* interstitial H in a non-crystalline In-Ga-Mg mixed oxide (In:Ga:Mg = 1:1:1 by moles of metal), 154-atom model no. 3: r2SCAN (remark: a learned potential made the glass; the activation energy is too high, to judge by measurements on In-Ga-Zn oxides) minimax barrier for long-range diffusion starting at the lowest-energy site, charge state +1 1.61 eV